Calculated properties

DFT (r2SCAN) run on Ni3MnO7 in P-1 finished: modulus of rigidity = 99 GPa, E-modulus = 256 GPa
DFT (r2SCAN) run on KIn₂O₃ in I4/mmm, no. 139 finished: calculated bandgap energy = 1.38 eV